First-principles data

Within DD-r²SCAN, a Ti-for-Si substitution in β-Si3N4 (μ_tot(q = 0) = 0 μB, μ_tot(q = -1) = 1 μB) (remark: such values missed their lab check) is found to have an emission width at 0 K (electron capture at charge 0) of 0.62 eV and an emission width at 0 K (hole capture at charge -1) of 0.62 eV.
polar orthorhombic (Pca21) ZrO2 with Sc on 6.25% of the cation sites and compensating vacancies on 1.56% of the O sites (clamped to the polar phase's (001) plane at +1% biaxial strain, in its own lowest orientation, one quasi-random Zr30Sc2O63 cell) was studied in HSE06 on r²SCAN+rVV10 geometries (remark: not checked against measurements), where its highest filled level relative to the polar Pca21 film's (aligned at the anions) equals -0.01 eV and its lowest empty level relative to the polar Pca21 film's (aligned at the anions) equals 0.02 eV.